Computed values

Au(111) on TiB$_{2}$(10$\bar{1}$1) | r2SCAN+rVV10 | work per unit area to separate the interface into two free surfaces: 2.73 J m-2 | smallest cross-interface atomic separation: 2.14 angstrom | work function of Au minus that of TiB$_{2}$: 0.568 eV
interface between Pd and Ga$_{2}$AsSb(110) | r2SCAN with HSE06 band edges (remark: this method failed a lab check: a barrier's change between two contacts on one III–V crystal; this method failed a lab check: a barrier's change between two nitrides or other such compounds on Si or Ge) | n-SBH: 0.245 eV | p-SBH: 0.167 eV
Co$_{2}$Si(001)/ZnTe(110) | r2SCAN+rVV10 with HSE06 band edges (remark: this method failed a lab check: a barrier's change between two metals on one substrate) | n-SBH: 0.940 eV | p-SBH: 1.09 eV
Li7CuTe2O10 (P-1) | r2SCAN | net spin moment: 0.00 Bohr magnetons per atom
InSe(0001) (P6$_{3}$/mmc) on K$_{2}$PdCl$_{4}$(100) | r2SCAN+rVV10 | work per unit area to separate the interface into two free surfaces: 0.159 J m-2 | smallest cross-interface atomic separation: 3.38 angstrom | interface dipole: 0.665 eV
Nb(110) on YTaO4(010) (M′-fergusonite structure) | r2SCAN+rVV10 with HSE06 band edges | n-SBH: 1.09 eV
amorphous Si0.8Zr0.2O2 on GaN | dielectric-dependent PBE0 (remark: a learned potential made the glass) | computed dielectric film band gap (E$_{g}$): 8.98 eV
NbSb$_{2}$(20$\bar{1}$) on AlN(11$\bar{2}$0) | r2SCAN+rVV10 | smallest cross-interface atomic separation: 2.23 angstrom | interface dipole: 0.720 eV
hexagonal BN(0001) on Ca$_{2}$ZnN$_{2}$(110) | r2SCAN+rVV10 with HSE06 band edges | valence band discontinuity ΔE$_{v}$ (positive if higher in BN): -1.52 eV | conduction band discontinuity ΔE$_{c}$ (positive if higher in BN): 2.40 eV
CoGa(110) on Ni$_{3}$C(01$\bar{1}$2) | r2SCAN+rVV10 | work per unit area to separate the interface into two free surfaces: 3.78 J m-2 | smallest cross-interface atomic separation: 2.26 angstrom | work function of CoGa minus that of Ni$_{3}$C: 0.406 eV
interface between ScSi and Si(100) | r2SCAN | interfacial energy per unit area (γ$_{int}$): 1.07 J m-2
RbBr(100) on Zn$_{3}$Mo$_{2}$O$_{9}$(101) | r2SCAN+rVV10 | work per unit area to separate the interface into two free surfaces: 0.379 J m-2 | smallest cross-interface atomic separation: 2.48 angstrom | interface dipole: -1.04 eV